With r2SCAN+rVV10, we obtain for the reaction SiF4(g) → SiF3* + F* (dissociative adsorption) at two neighbouring rebonded atoms at a step's foot (bare Si and bare Si) on stepped Si(001)-(2×1) with rebonded SB steps, H-terminated except at the reaction site (4.73 nm² slab cell) (remark: not checked against measurements) an adsorption energy before reaction (negative if bound) of 0.14 eV and a reaction energy (from the separated reactants to the product) of -2.10 eV.
With RPBE//r2SCAN+rVV10, we obtain for the reaction O-SiMe2(NMe2)* + H → O-SiMe2(NMeCH2)* + H2 (hydrogen abstraction by a radical; following O-H* + SiMe2(NMe2)2 → O-SiMe2(NMe2)* + HNMe2; the grafted Si is bonded to one O of the surface) on OH-terminated α-cristobalite SiO2(101), 4.9 single SiOH/nm² (1.63 nm² slab cell) (remark: not checked against measurements) an adsorption energy before reaction (negative if bound) of 0.08 eV, a reaction energy (from the separated reactants to the separated products) of -0.51 eV, a reaction energy (from the separated reactants to the adsorbed products, before desorption) of -0.51 eV and a desorption energy of the gaseous product of 0.00 eV.
With r2SCAN+rVV10, we obtain for the reaction Ge2H6(g) → GeH3* + GeH3* (dissociative adsorption; the two halves go to facing atoms of two dimer rows) at whichever two nearby dimer atoms give the lowest path (bare Si and bare Si) on clean Ge(001)-2×1, with its top layer of Si (2.56 nm² cell) (remark: not checked against measurements) an adsorption energy before reaction (negative if bound) of -0.69 eV and a reaction energy (from the separated reactants to the product, at the best site found) of -2.59 eV.